Pca2_1 Hf₀.₅Zr₀.₅O₂ (111) slab in vacuum (8 cation layers), polar axis c, Hf and Zr in alternate planes, in-plane lattice relaxed, with areas as cut, bare / r2SCAN on r2SCAN+rVV10 geometries (remark: not checked against measurements) / parent-crystal ΔE vs. bulk monoclinic (P21/c): 54.6 meV per cation / vacuum level of the positively polarized surface relative to the negatively polarized surface: -3.30 eV
Pca2_1 HfO₂ (001) slab in vacuum (8 cation layers), polar axis c, with 2 × (O replaced by 2 F) on each face per 26 Å² cell, faces named by its polarization as cut / one-shot HSE06 on r2SCAN+rVV10 orbitals and geometries (remark: not checked against measurements) / parent-crystal ΔE vs. bulk monoclinic (P21/c): 71.9 meV per cation
Pca2_1 ZrO₂ (101) slab in vacuum (3 cation layers), polar axis c, bare, faces named by its polarization as cut / LDA on r2SCAN+rVV10 geometries (remark: not checked against measurements) / parent-crystal ΔE vs. bulk monoclinic (P21/c): 40.1 meV per cation